* orthorhombic SiS2, [100] axis strained uniaxially by -1.5%: PBEsol+D3(BJ) (remark: doubtful: it relaxed to a cell whose proportions differ from the given one's by over 8%) lowest q = 0 optical phonon frequency ν_opt (minus sign if imaginary) 95.05 cm^-1
* NaAg2ScCl6 (space group R-3), +2% uniaxial strain along [1-100], other dimensions held: GGA-PBEsol lowest q = 0 optical phonon frequency ν_opt (minus sign if imaginary) 35.81 cm^-1, orientationally averaged electronic relative permittivity εr,∞ 3.841, orientationally averaged refractive index in the long-wavelength limit 1.960
* CaAg2Ga (space group R-3m): GGA-PBEsol lowest q = 0 optical phonon frequency ν_opt (minus sign if imaginary) 32.31 cm^-1
* zinc-blende BP (space group No. 216), +4.5% shear, axes [110] and [001]: GFN1-xTB (tight binding) lowest q = 0 optical phonon frequency ν_opt (minus sign if imaginary) 760.3 cm^-1
* tetragonal CdAg2SiSe4 (space group No. 121), [001] axis strained uniaxially by +1%: GGA-PBEsol lowest q = 0 optical phonon frequency ν_opt (minus sign if imaginary) 27.45 cm^-1
* tetragonal Ga2Y4O (space group No. 139): GGA-PBEsol lowest q = 0 optical phonon frequency ν_opt (minus sign if imaginary) 83.94 cm^-1
* rhombohedral In2LaKBr6 (space group No. 146): r²SCAN lowest q = 0 optical phonon frequency ν_opt (minus sign if imaginary) 33.39 cm^-1, orientationally averaged electronic relative permittivity εr,∞ 3.431, orientationally averaged refractive index in the long-wavelength limit 1.852, birefringence (ne − no) -0.034
* cubic CuBC4N4 (space group No. 215), [001] axis strained uniaxially by -3%: GGA-PBEsol lowest q = 0 optical phonon frequency ν_opt (minus sign if imaginary) 87.03 cm^-1, orientationally averaged electronic relative permittivity εr,∞ 3.273, orientationally averaged refractive index in the long-wavelength limit 1.809, birefringence (ne − no) -0.034
* tetragonal HgNi2Sc3 (space group No. 123): GGA-PBEsol lowest q = 0 optical phonon frequency ν_opt (minus sign if imaginary) 68.49 cm^-1
* hexagonal Sc2N (space group No. 186), (11-20) biaxial strain, ε = +2.4%: r²SCAN lowest q = 0 optical phonon frequency ν_opt (minus sign if imaginary) 49.58 cm^-1
* cubic TaHf3As (space group No. 221): vdW-DF lowest q = 0 optical phonon frequency ν_opt (minus sign if imaginary) -84.20 cm^-1
* Cu2GaBiO6 (space group R3): GGA-PBEsol lowest q = 0 optical phonon frequency ν_opt (minus sign if imaginary) 83.98 cm^-1
* rhombohedral InRbO2 (space group No. 166): BEEF-vdW lowest q = 0 optical phonon frequency ν_opt (minus sign if imaginary) 75.37 cm^-1
* ReAlPb (space group I4mm): GGA-PBEsol lowest q = 0 optical phonon frequency ν_opt (minus sign if imaginary) 104.2 cm^-1
* tetragonal ordered Zn0.25Cd0.75Te (space group No. 121): GGA-PBEsol lowest q = 0 optical phonon frequency ν_opt (minus sign if imaginary) 37.14 cm^-1, lattice thermal conductivity (κxx + κyy + κzz)/3 at room temperature 5.002 W/(m K), c-axis component of the lattice thermal conductivity tensor at room temperature 4.853 W/(m K), lattice thermal conductivity (κxx + κyy + κzz)/3 at room temperature with one isotope per element 5.073 W/(m K)
* tetragonal ordered Si0.5Ge0.1Sn0.4 (space group No. 119), external pressure of 4 GPa: HSE lowest q = 0 optical phonon frequency ν_opt (minus sign if imaginary) 58.42 cm^-1